Calculated properties

| Crystal | Symmetry | Method | Result |
|---|---|---|---|
| ScPd4Ag | C2/m, #12 | r2SCAN | minimum scandium–palladium bond distance d_min 2.78 Å; minimum palladium–silver bond distance d_min 2.80 Å |
| RaGa2GeS6 | P1, #1 | r2SCAN | minimum germanium–sulfur bond distance d_min 2.21 Å; minimum gallium–sulfur bond distance d_min 2.25 Å; minimum radium–sulfur bond distance d_min 3.54 Å |